First-principles data

PBEsol on HSE06 geometries gives a magnesium substitutional on silicon in 4H-SiC (4H polytype, charge 0, spin 1, on the quasi-cubic site of Si, about Cs symmetry, nucleus: C with 4 Si at 1.88 to 1.90 Å, 2.89 Å from the atom with the most spin, mean of 2 alike) an isotropic ¹³C hyperfine coupling constant of 4.81 MHz, an axial component b of the carbon-13 hyperfine tensor (A∥ = a + 2b) of 3.05 MHz and a local spin population from Voronoi analysis of 0.057 electrons.